Calculated properties

Pd2GeO6 [C2/m, No. 12], 2D sheet, 1 ML
functional: rVV10
E_vac − E_CBM: 6.60 eV

LiBiF4(101) [I4_1/a, No. 88], thickness t = 4.8 Å
functional: r²SCAN
E_vac − E_CBM: 1.67 eV

Al2AsBi [I-42d], (110) surface, 4.3 Å film
functional: MS0
E_vac − E_CBM: 3.47 eV

InGaAlAs3(11-20) [P3m1, No. 156], thickness t = 6.2 Å
functional: r²SCAN
E_vac − E_CBM: 4.67 eV